MN12-L predicts that HgCu2SbS4 in I-42m (remark: doubtful: the average over energy may be far from the value at the Fermi level itself, and can even change the other way) has an electronic density of states near the Fermi level (within about 0.4 eV) of 0.304 states/eV per atom.
LDA predicts that Hg4SrAs2 in R-3m has an electronic density of states near the Fermi level (within about 0.4 eV) of 0.351 states/eV per atom.